Crystal	Symmetry	System	Functional	Remark	Result
ScTlSe2	R-3m, #166	-	DFT-PBEsol	-	volume per atom 25.0 A^3/atom
W3MoS4Te4	Cm	sheet, 2 layers	rVV10	-	E_vac − E_CBM 3.97 eV
Mg6Si2N	Fm-3m	Co substituting for Mg, 1 in 48	hybrid DFT (HSE06)	doubtful: it includes the strain energy of another functional's geometry	substitutional energy 0.91 eV
Co4AlB	I422	-	MS2	-	N(E) within ~0.4 eV of EF 0.661 states/eV per atom; spin polarization near the Fermi level -58.53 %; maximum local spin moment 1.485 Bohr magnetons
GdFeO3-type YVO3	-	arsenic on the oxygen site (4-fold site), on 1 of 24 sublattice sites	DFT-PBEsol	-	substitutional energy 7.37 eV
Ag3Zn3Al2	C2/m, #12	(0 1 0)-oriented surface, slab thickness = 6.9 Å	DFT-PBEsol	-	N(E) within ~0.2 eV of EF 0.313 states/eV per atom
Ti15In6Bi2As	Fmmm, #69	-	DFT (r2SCAN)	-	ρ 7.187 g/cm3; avg. NN distance rNN 2.875 angstrom; cell parameter a 5.903 angstrom; length of lattice vector b 16.81 angstrom; c-axis lattice parameter 17.69 angstrom; average bond length from Bi to its 12 closest atoms 2.961 angstrom
Pt8Ag	P-31m, #162	(0001)-oriented surface, slab thickness = 6.8 Å	DFT (LDA)	-	N(E) within ~0.2 eV of EF 2.235 states/eV per atom